{"formula": "hexagonal ReB2 (10-10)", "sg": "P6_3/mmc, no. 194", "case": "7.6 Å thick film", "xc": "r2SCAN+D3(BJ)-ATM", "remark": "doubtful: it includes the strain energy of another functional's geometry", "surface energy [J/m2]": 3.6}
{"formula": "ordered AlAs0.5Sb0.5 (11-20)", "sg": "R3m, no. 160", "case": "8.4 Å thick film", "xc": "optB88-vdW", "remark": "doubtful: it includes the strain energy of another functional's geometry", "surface energy [J/m2]": 0.7}